r2SCAN+rVV10 run on Th2OsI2 (thorium osmium iodide) (R-3m) finished: optical absorption per unit volume of a small spherical particle in water between 400 and 700 nm = 8.6 μm²/μm³, optical absorption per unit volume of a small spherical particle in water between 700 and 1350 nm = 7.4 μm²/μm³